Calculated properties

Q: What does PBEsol ΔSCF on r2SCAN+rVV10 geometries give for a C atom (in C7H10HfN; bonded to H, 2 C and Hf; one of 5 alike) of the adsorbed product of the step O-Hf(C5H5)(NMe2)2* → O-Hf(C5H5)(NMeCH2)* + HNMe2 (earlier: HfCp(NMe2)3 binds at O-H and loses NMe2 as HNMe2) on hydroxylated α-cristobalite SiO2(101) (single silanols, 4.9 OH/nm²) (areal coverage of 0.61 per square nanometer) (remark: not checked against measurements; the product may have lower forms)?
A: The ΔEB(C 1s) vs. C bonded to H, 2 C and Hf in HfCp(NMe2)3(g) is -0.07 eV.

Task: estimate the r2SCAN result for a Zn atom (bonded to 4 O; 3.89 Å from the defect) at an O vacancy holding one H (charge +1; as H on metal; the missing O was bonded to 1 Ga and 3 Zn; nearest metals Zn at 1.7 Å, Zn at 2.1 Å, Zn at 2.2 Å, Ga at 3.0 Å and Zn at 3.4 Å) in amorphous gallium zinc oxide with an atomic Ga:Zn ratio of 1:5 (remark: such values missed their lab check; a learned potential made the glass).
Answer: nuclear quadrupole coupling constant C_Q of ⁶⁷Zn 17.7 MHz and asymmetry parameter η of the electric field gradient tensor 0.76

Q: What does LAK on r2SCAN geometries give for an O atom (bonded to 1 In and 2 Ga at 1.88 to 2.08 Å) in a-InGaZnO (In:Ga:Zn = 1:4:1) (melt-quench model no. 7, without defects) (remark: such values missed their lab check; a learned potential made the glass)?
A: The C_Q(¹⁷O) is 4.33 MHz.

Task: estimate the HSE06 result for a complex of substitutional Ta on the Hf site and substitutional Y on the Hf site (Ta_Hf–Y_Hf) in ferroelectric orthorhombic HfO2 (charge +1, spin 1/2, about C1 symmetry, nucleus: O with 3 Hf at 2.09 to 2.17 Å and 1 Y at 3.04 Å, 2.7 Å from the atom with the most spin) (remark: the electron may be partly the host's own).
Answer: Np↑ − Np↓ in the atom's PAW sphere 0.042 electrons

Q: What does B3LYP-D4/C-PCM give for the sixth transition state in the aqueous cleavage of the Si-N bond of Si(NHSiH3)(NH2)2-NHSiH3 (a cluster model of silicon nitride) by HF2⁻ with NH4⁺ (3 further explicit waters, etchant at 1 mol/L, its parts already together, associative path; at this point: Si-N breaks)?
A: The Si(central)–N(leaving) bond length is 2.458 angstrom and the unsigned wavenumber of the imaginary mode is 102 cm⁻¹.

Q: What does harmonic transition-state theory on optB88-vdW//rev-vdW-DF2 give for the reaction MoHCp(CO)3* → MoHCp(CO)2* + CO* on Mo(110) precovered with 1.7 (Cp) per nm² (1.75 nm² cell) (remark: the same calculation in rev-vdW-DF2 missed its lab check on clean surfaces' barriers; an adsorbed state may be short-lived; it may split as it lands; an earlier saddle may be higher; may be too fast, as any rise to the separated fragments isn't counted)?
A: The log10 of the forward rate constant in s⁻¹ at 200 °C is 11.6, the log10 of the forward rate constant in s⁻¹ at 300 °C is 11.9 and the log10 of the forward rate constant in s⁻¹ at 400 °C is 12.1.

Task: estimate the rev-vdW-DF2 result for CH3CH(CH3)OH(ads) on PF3-precovered Ru(0001) with a PF3 areal density of 2.9 × 10^14 cm⁻² (surface cell area 1.02 nm²).
Answer: net QTAIM charge on the adsorbate 0.09 e, adsorbate-induced work function change -0.74 eV and top harmonic vibrational frequency of the adsorbed species 3534 cm⁻¹

Task: estimate the optB88-vdW//rev-vdW-DF2 result for the reaction Al(CH3CH(CH2)CH3)2I* → Al(CH3CH(CH2)CH3)I* + CH3CH(CH2)CH3* on Al/Cu-terminated θ-CuAl2(101) (remark: the same calculation in rev-vdW-DF2 missed its lab check).
Answer: Ea from the adsorbed reactant 0.24 eV and apparent activation energy relative to the gas-phase reactant -1.35 eV

Task: estimate the binary-encounter-Bethe (BEB) theory on G0W0 levels//ωB97X-D3(BJ) result for gaseous CHI3 (name: triiodomethane) (remark: not checked against measurements).
Answer: σ_ion (total, electron impact, 10 eV) 0.269 Å², σ_ion (total, electron impact, 12 eV) 2.47 Å², σ_ion (total, electron impact, 15 eV) 5.95 Å², σ_ion (total, electron impact, 20 eV) 10.7 Å², σ_ion (total, electron impact, 30 eV) 16.1 Å² and σ_ion (total, electron impact, 50 eV) 19.0 Å²

Q: What does HISS give for the •Si≡Si3 defect near the HfSiO4/Si(001) interface (0.6 Å into the Si from interface 1, the upper (001) face of Si against HfSiO4, total charge 0, reaction: Si-H + H2O → Si-OH + H2) (remark: one path at one site in one model; not checked against measurements)?
A: The activation energy of the forward reaction is 2.33 eV, the reverse barrier is 1.65 eV and the total-energy change from initial to final state is 0.68 eV.

Task: estimate the DD-r2SCAN result for substitutional O on the C site (O_C) in 3C-SiC (total magnetic moment 0 μB for q = +2 and 1 μB for q = +1) (remark: such barriers missed their lab check, and real ones can be far lower).
Answer: classical electron capture barrier at charge +2 from the configuration coordinate diagram 0.28 eV and non-radiative electron-capture barrier by Marcus theory, starting from charge state +2 0.26 eV

Task: estimate the CCSD(T)//ωB97X-D3(BJ) result for the gas-phase dissociative electron attachment e⁻ + AsCl2(NEt2) → AsCl2 + NEt2⁻ (remark: not checked against measurements).
Answer: thermodynamic threshold energy at 0 K 1.90 eV

Q: What does r2SCAN give for an O atom (bonded to 4 Zn; 2.79 Å from the defect) at an O vacancy holding one H (charge +1; as H on metal; the missing O was bonded to 1 In and 3 Zn; nearest metals Zn at 1.8 Å, In at 2.1 Å, Zn at 2.5 Å, Zn at 2.6 Å and Zn at 2.9 Å) in amorphous indium zinc oxide with an atomic In:Zn ratio of 1:3 (remark: not checked against measurements; a learned potential made the glass; without the cell's charged background, about 0.2 eV higher per unit of positive charge; with the core hole its sign may differ)?
A: The initial-state contribution to the O 1s binding energy shift from the average over O atoms in the defect-free film is 0.04 eV and the initial-state oxygen 1s core-electron binding energy minus that of the same atom without the defect is 0.25 eV.

Q: What does LDA give for orthorhombic antipolar ZrO2 (space group No. 61, Pbca) containing scandium on 12.5% of its cation sites and charge-balancing oxygen vacancies on 3.12% of its O sites (+2% biaxial strain relative to the polar phase's (111) plane, lowest-energy orientation for this phase, one Zr28Sc4O62 SQS cell) (remark: not checked against measurements)?
A: The minimum pseudocubic lattice parameter is 5.031 angstrom, the second-longest pseudocubic lattice parameter is 5.089 angstrom and the length of the longest pseudocubic cell edge is 5.202 angstrom.

Task: estimate the RPBE//rev-vdW-DF2 result for the reaction AlH3(N(CH3)3)* → AlH3* + N(CH3)3* on Rh(111) precovered with 1.3 hfac per nm² (1.57 nm² cell, hfac: hexafluoroacetylacetonate) (remark: it may split as it lands; only an estimate, as no saddle converged).
Answer: Ea from the adsorbed reactant 2.81 eV

Q: What does harmonic transition-state theory on RPBE//rev-vdW-DF2 give for the NbF5* → NbF4* + F* step on Si-terminated NbSi2(10-12) at a N(CH3)2 precoverage of 3.3 nm⁻² (surface cell area 1.53 nm²) (remark: the surface itself rearranges; the search may have missed a lower arrangement of the layer; may be too fast, as any rise to the separated fragments isn't counted)?
A: The log10 of the reactive uptake coefficient at 300 °C, excluding site blocking by the layer is -13.1.

Task: estimate the r2SCAN result for wurtzite ZnO with S on 2.08% of the anion sites (stress-free, Zn48O47S cell, uniform polarization reversal through the layered hexagonal structure) (remark: not checked against measurements).
Answer: ferroelectric switching barrier 126.8 meV per formula unit, energy of the switched state referenced to the as-built state, dopants staying on the same sites 0.0 meV per formula unit and Ps along c (ΔP/2) 84.4 μC/cm²

Q: What does binary-encounter-Bethe (BEB) theory on Hartree-Fock orbitals with an ωB97M-V threshold give for gaseous SbS2 (name: antimony disulfide) (remark: not checked against measurements; its ionization threshold is unsure)?
A: The k_ion (Maxwellian electrons, kBT = 2 eV) is 6.6e-16 m³/s.

Q: What does r2SCAN give for a Zn atom (bonded to 4 O; 3.92 Å from the defect) at an O vacancy (charge 0; the missing O was bonded to 2 Ga and 1 Zn; nearest metals Ga at 1.7 Å, Zn at 1.9 Å, Ga at 2.9 Å, Ga at 3.0 Å and Ga at 3.6 Å) in amorphous Ga-Zn oxide (Ga:Zn = 1:1) (remark: such values missed their lab check; a learned potential made the glass; includes a lasting rearrangement of the glass)?
A: The nuclear quadrupole coupling constant C_Q of ⁶⁷Zn is 15.1 MHz and the asymmetry parameter η of the electric field gradient tensor is 0.81.

Q: What does LAK on r2SCAN geometries give for a Zn atom (with a share of the trapped electrons; neighbours O at 2.00, 2.13 and 2.19 Å; nearest metal Ga at 2.70 Å; 1.56 Å from the defect) at an O vacancy (charge 0; the missing O was bonded to 1 Ga and 2 Zn; nearest metals Zn at 1.6 Å, Zn at 1.6 Å, Ga at 1.6 Å, Zn at 3.3 Å and Zn at 3.4 Å) in amorphous Ga-Zn oxide (Ga:Zn = 1:2) (remark: such values missed their lab check; a learned potential made the glass)?
A: The nuclear quadrupole coupling constant C_Q of ⁶⁷Zn is -23.1 MHz and the asymmetry parameter η of the electric field gradient tensor is 0.17.

Task: estimate the CCSD(T)//ωB97X-D3(BJ) result for gaseous Si(NH2)(OMe)3 (name: aminotrimethoxysilane) (remark: not checked against measurements).
Answer: IE_v 9.95 eV and AIE 9.05 eV

Task: estimate the r2SCAN ΔSCF result for the O atom (of those within 4 Å) whose 1s level changes most at an O vacancy holding one H (charge -1; with two electrons trapped on metals) in a-InGaZnO (In:Ga:Zn = 5:1:6) (remark: not checked against measurements; a learned potential made the glass; most sites may ionize in a larger cell; some sites aren't minima in HSE06; some sites include a lasting rearrangement of the glass; most sites are probably less stable than at charge +1).
Answer: site-to-site variation (1σ) in the O 1s core-level shift across 28 sites 0.54 eV

Task: estimate the CCSD(T)//ωB97X-D3(BJ) result for gas-phase ligand exchange between Nb(CH3)Cl4 and Al(CH3)3 to form Nb(CH3)2Cl3 and Al(CH3)2Cl (remark: not checked against measurements).
Answer: reaction enthalpy ΔHr (298 K) -44.8 kJ mol⁻¹

Q: What does r2SCAN give for interstitial O in amorphous InGaZnO4 (at a site where it rests at charge 0 as a peroxide ion, with O bonded to Ga at 1.94 Å, Ga at 2.32 Å, and O bonded to Ga at 1.89 Å, Zn at 2.27 Å, Zn at 2.36 Å) (remark: a learned potential made the glass; not checked against measurements, and a related check on crystals missed; a single hole may be bound too weakly; one site in one model)?
A: The effective correlation energy U_eff is -0.61 eV.

Task: estimate the HSE06 ΔSCF on r2SCAN geometries result for amorphous indium zinc oxide with an atomic In:Zn ratio of 1:1 (melt-quench model no. 7, without defects) (remark: such values missed their lab check; a learned potential made the glass).
Answer: shift of the mean ΔBE (O 1s − In 3d) from its value in crystalline In2O3 -0.11 eV and shift of the mean ΔBE (O 1s − Zn 2p) from its value in crystalline ZnO -0.43 eV

Task: estimate the LDA result for rutile TiO2 with 1 Be for Ti and 1 W for Ti in 16 formula units (lowest arrangement found, stress-free, space group P1, the ideal rutile cell's axes a ≤ b) (remark: not checked against measurements; the rutile cell is partly reconstructed; the rutile cell can't hold a distortion that may lower it; undoped rutile TiO2 comes out much too soft; includes local shifts around the defects).
Answer: average Ti polar off-centering along a 0.018 angstrom, polar displacement parallel to b averaged over titanium sites 0.018 angstrom and average polar shift of Ti in the c direction 0.005 angstrom

Task: estimate the ωB97X-D3(BJ) result for the homogeneous gas reaction IrH(CO)4 + SiCl2 → Ir(SiHCl2)(CO)4 (bond insertion).
Answer: r(Ir···H) in the product (cleaved bond) 3.30 angstrom, MBO of the broken Ir–H bond in the product 0.00, length of the newly formed Ir–Si bond in the product 2.39 angstrom, Mayer bond order of the new Ir-Si bond in the product 0.78, length of the newly formed Si–H bond in the product 1.48 angstrom and Mayer bond order of the new Si-H bond in the product 0.94

Q: What does harmonic transition-state theory on rev-vdW-DF2 give for HCOOH* → HCOO* + H* on Ir(211) precovered with 1.8 CH2CHCH2/nm² (surface cell area 1.09 nm²) (remark: this method missed its lab check on clean surfaces' barriers; the barrier may be too low, as DFT didn't follow the whole path; any barrier to entering the layer is left out)?
A: The log10 of the reactive uptake coefficient at 300 °C, excluding site blocking by the layer is 0.0.

Q: What does HSE06 on r2SCAN geometries give for a Ga atom (bonded to 4 O; 3.25 Å from the defect) at an O vacancy (charge +2; the missing O was bonded to 2 Ga and 1 Zn; nearest metals Zn at 2.2 Å, Ga at 2.7 Å, Ga at 3.3 Å, Ga at 3.5 Å and Zn at 3.5 Å) in amorphous Ga-Zn oxide (Ga:Zn = 2:1) (remark: such values missed their lab check; a learned potential made the glass)?
A: The C_Q(⁷¹Ga) is 18.8 MHz.

Task: estimate the r2SCAN+rVV10 result for a single Ta adatom on 3% biaxially tensile-strained Cu(110) (remark: this method missed its lab check on metal adatoms; one such structure, met by chance).
Answer: adsorption energy relative to the gas-phase atom after incorporation into or restructuring of the surface -6.356 eV

Task: estimate the ωB97M-V//ωB97X-D3(BJ) result for the gas-phase protolysis Ir(cod)Cp + HI → Ir(cod)I + CpH (cod: 1,5-cyclooctadiene).
Answer: Eckart-barrier tunneling enhancement factor at the highest saddle point at 100 °C 1, Eckart-barrier tunneling enhancement factor at the highest saddle point at 200 °C 1, Eckart-barrier tunneling enhancement factor at the highest saddle point at 300 °C 1 and Eckart-barrier tunneling enhancement factor at the highest saddle point at 400 °C 1

Task: estimate the PBEsol + non-self-consistent spin-orbit coupling on rescaled r2SCAN geometries result for a freestanding 0.66 nm (112) film of NbP (I4_1md) (6-atomic-layer slab with inequivalent surfaces, ordered Cl overlayer adsorbed on the Nb-terminated top at a coverage of 3.4 atoms nm⁻², current in the [1-10] direction at 300 K) (remark: not checked against measurements; functionals differ widely on its moments).
Answer: conductance per unit width in the ballistic limit 2.76 G₀/nm, conductance per unit cross-section in the ballistic limit 0.329 ×10¹⁵ S/m², ballistic conductance per unit area normalised by its bulk value 5.10, conductivity normalised by its bulk value at the same constant τ 1.76 and ballistic conductance normalised by that of the bare film for the same transport direction 0.604